Computed values

Within DFT (r2SCAN), Ba₄Ag₃Sn intermetallic (Pmm2) is found to have an average Bader charge of Ba of 1.13 e, an average Bader charge of Ag of -1.05 e and an average Bader charge of Sn of -1.34 e.